[r²SCAN+rVV10] Ir(111)-(2×2) with 0.25 ML of O in fcc sites, surface Ir atom (bonded to 9 Ir, and to C and Al of the adsorbate; 1.0 Å below the adsorbate-free surface's top heavy atom) beside reacted AlEt3 (split into C4H10Al (on Ir and O) and C2H5 (on O)), θ = 0.98 nm⁻² (remark: other products may be lower): shortest Ir–Ir bond length = 2.72 angstrom, maximum bond distance r_max(Ir–Ir) = 2.89 angstrom, Ir–C(ads) bond length = 2.21 angstrom, Ir–Al(ads) bond length = 2.62 angstrom